Simulation summary

At the DFT-r2SCAN level, a Ga atom (bonded to 4 O; 2.45 Å from the defect) at interstitial H (charge -1; as a hydroxyl; nearest metals Ga at 2.4 Å, Zn at 2.6 Å, Zn at 2.7 Å, Zn at 3.1 Å and Ga at 3.2 Å) in a-GaZnO (Ga:Zn = 2:1) (remark: not checked against measurements; a learned potential made the glass; metals trap two of the electrons; without the cell's charged background, about 0.2 eV higher per unit of positive charge; with the core hole its sign may differ) shows an initial-state Ga 1s binding-energy shift (relative to its element's mean in the defect-free film) of 0.17 eV and an initial-state Ga 1s binding-energy shift (relative to the same atom without the defect) of 0.33 eV.
According to DFT-r2SCAN, a Ga atom (bonded to 6 O; to 5 O without the defect; 2.31 Å from the defect) at interstitial H (charge +1; as a hydroxyl; nearest metals Ga at 2.3 Å, Zn at 2.3 Å, Ga at 2.6 Å, Ga at 2.7 Å and Ga at 2.8 Å) in a-GaZnO (Ga:Zn = 5:1) (remark: not checked against measurements; a learned potential made the glass; includes a lasting rearrangement of the glass; without the cell's charged background, about 0.2 eV higher per unit of positive charge; with the core hole its sign may differ) has an initial-state Ga 1s binding-energy shift (relative to its element's mean in the defect-free film) of 0.31 eV and an initial-state Ga 1s binding-energy shift (relative to the same atom without the defect) of 0.32 eV.
According to DFT-r2SCAN, a Ga atom (bonded to 4 O; 3.24 Å from the defect) at an O vacancy holding one H (charge +1; as H on metal; the missing O was bonded to 3 Ga; nearest metals Ga at 1.9 Å, Ga at 2.2 Å, Ga at 2.2 Å, Ga at 3.2 Å and Ga at 3.4 Å) in amorphous Ga2O3 (a-Ga2O3) (remark: not checked against measurements; a learned potential made the glass; without the cell's charged background, about 0.2 eV higher per unit of positive charge; with the core hole its sign may differ) has an initial-state Ga 1s binding-energy shift (relative to its element's mean in the defect-free film) of 0.26 eV and an initial-state Ga 1s binding-energy shift (relative to the same atom without the defect) of 0.13 eV.
According to DFT-r2SCAN, a Ga atom (bonded to 4 O; 2.39 Å from the defect) at interstitial H (charge +1; as a hydroxyl; nearest metals Ga at 2.4 Å, Ga at 2.5 Å, Ga at 2.6 Å, Ga at 2.8 Å and Ga at 3.1 Å) in a-InGaO (In:Ga = 1:5) (remark: not checked against measurements; a learned potential made the glass; includes a lasting rearrangement of the glass; without the cell's charged background, about 0.2 eV higher per unit of positive charge; with the core hole its sign may differ) has an initial-state Ga 1s binding-energy shift (relative to its element's mean in the defect-free film) of -0.24 eV and an initial-state Ga 1s binding-energy shift (relative to the same atom without the defect) of 0.08 eV.
At the DFT-r2SCAN level, a Ga atom (bonded to 5 O; 3.17 Å from the defect) at an O vacancy (charge +2; the missing O was bonded to 1 In and 2 Ga; nearest metals Ga at 1.7 Å, Ga at 1.8 Å, In at 2.1 Å, Ga at 2.9 Å and Ga at 3.2 Å) in a-InGaO (In:Ga = 1:1) (remark: not checked against measurements; a learned potential made the glass; includes a lasting rearrangement of the glass; without the cell's charged background, about 0.2 eV higher per unit of positive charge; with the core hole its sign may differ) shows an initial-state Ga 1s binding-energy shift (relative to its element's mean in the defect-free film) of 0.15 eV and an initial-state Ga 1s binding-energy shift (relative to the same atom without the defect) of -0.09 eV.